{"formula": "MgY₃N", "sg": "Pm3̄m, cubic", "case": "+3% (001) biaxial strain, out-of-plane dimension fixed", "xc": "r²SCAN", "avg. NN distance rNN [angstrom]": 2.682, "minimum first-shell distance around Mg [angstrom]": 3.503, "distance from magnesium to the furthest atom in its first coordination sphere [angstrom]": 3.554}
{"formula": "AlGeS2", "sg": "R-3m", "case": "on the lattice of AlSnS2", "xc": "r²SCAN", "avg. NN distance rNN [angstrom]": 2.488, "average nearest-neighbor distance at the 2-coordinate Ge site [angstrom]": 2.706}
{"formula": "In3Ga2As5", "sg": "R3m", "case": "+3% biaxial strain in the (0001) plane, other dimensions held", "xc": "r²SCAN", "avg. NN distance rNN [angstrom]": 2.574, "minimum first-shell distance around As [angstrom]": 2.475, "distance from arsenic to the furthest atom in its first coordination sphere [angstrom]": 2.674}
{"formula": "RbHgF", "sg": "P4/nmm", "case": "on the lattice of CsHgF", "xc": "r²SCAN", "avg. NN distance rNN [angstrom]": 2.803, "average nearest-neighbor distance at the 5-coordinate Rb site [angstrom]": 2.920}
{"formula": "Al₂SiS", "sg": "I4̄2d, tetragonal", "case": "+2% [100] uniaxial strain, lateral dimensions fixed", "xc": "r²SCAN", "avg. NN distance rNN [angstrom]": 2.420, "minimum first-shell distance around S [angstrom]": 2.435, "distance from sulfur to the furthest atom in its first coordination sphere [angstrom]": 2.443}
{"formula": "TlGa₃Al₂As₆", "sg": "P3m1, trigonal", "case": "in the unit cell of TlGa₃Al₂P₆", "xc": "r²SCAN", "avg. NN distance rNN [angstrom]": 2.386, "average nearest-neighbor distance at the 4-coordinate As site [angstrom]": 2.408}
{"formula": "Rb2KInBr4", "sg": "P2/m", "case": "+2% uniaxial strain along [001], other dimensions held", "xc": "r²SCAN", "avg. NN distance rNN [angstrom]": 3.376, "minimum first-shell distance around In [angstrom]": 3.360, "distance from indium to the furthest atom in its first coordination sphere [angstrom]": 3.393}
{"formula": "GeSi₆C", "sg": "P3m1, trigonal", "case": "in the unit cell of SnSi₆C", "xc": "r²SCAN", "avg. NN distance rNN [angstrom]": 2.261, "mean first-shell distance ⟨R⟩ for the Ge site [angstrom]": 2.066}